We ran r2SCAN meta-GGA on Sc₆Ti₂N₇ (Fm3̄m, cubic) and found that its phonon-limited resistivity at 300 K along the most conductive direction (r2SCAN) is 30.93 μΩ cm, its maximum-to-minimum directional resistivity ratio from the r²SCAN functional is 1.00, its ρph(77 K) from Ziman's resistivity formula is 2.11 μΩ cm, its phonon-limited temperature coefficient of resistivity α (r2SCAN, 300 K) is 0.454 % per K, its Drude relaxation time at 300 K (r2SCAN) is 11.1 fs and its r2SCAN plasma frequency is 3.78 eV. We ran r2SCAN meta-GGA on SmNiBN (P4/nmm, tetragonal) and found that its phonon-limited resistivity at 300 K along the most conductive direction (r2SCAN) is 23.02 μΩ cm, its maximum-to-minimum directional resistivity ratio from the r²SCAN functional is 1.10, its r2SCAN electron-phonon resistivity at 77 K in the Ziman approximation is 1.77 μΩ cm, its phonon-limited TCR at 300 K is 0.457 % per K, its Drude relaxation time at 300 K (r2SCAN) is 9.4 fs and its r2SCAN plasma frequency is 4.68 eV. When Ti₂NbB₆ (P6/mmm, hexagonal) is calculated with r2SCAN meta-GGA, the phonon-limited resistivity at 300 K along the most conductive direction (r2SCAN) is 5.55 μΩ cm, the maximum-to-minimum directional resistivity ratio from the r²SCAN functional is 1.01, the ρph(77 K) from Ziman's resistivity formula is 0.21 μΩ cm, the phonon-limited temperature coefficient of resistivity α (r2SCAN, 300 K) is 0.521 % per K, the Drude relaxation time at 300 K (r2SCAN) is 22.5 fs and the r2SCAN plasma frequency is 6.24 eV. When C15 CaAl₂ (Fd3̄m, cubic) is calculated with r2SCAN meta-GGA, the phonon-limited resistivity at 300 K along the most conductive direction (r2SCAN) is 10.12 μΩ cm, the maximum-to-minimum directional resistivity ratio from the r²SCAN functional is 1.00, the r2SCAN electron-phonon resistivity at 77 K in the Ziman approximation is 0.99 μΩ cm, the phonon-limited temperature coefficient of resistivity α (r2SCAN, 300 K) is 0.389 % per K, the Drude relaxation time at 300 K (r2SCAN) is 13.4 fs and the r2SCAN plasma frequency is 6.01 eV.